DFT results

orthorhombic Ti2RuCoSi2(100) surface (Pmn21), 7.6 Å slab / r²SCAN / surface energy: 2.6 J/m2
LiInSi2O6 clinopyroxene(001) surface, 10.1 Å slab / GGA-PBEsol / surface energy: 1.3 J/m2
orthorhombic Sc4As3Te (Cmmm), substitutional Zr impurity at the Sc site (Zr_Sc) (next to 5 As and 1 Te), 1/16 substitution / r²SCAN / substitution energy: 0.8 eV
orthorhombic Ca2Zn3Ge(110) surface (Pmc21), 3.8 Å slab / HISS / work function: 4.4 eV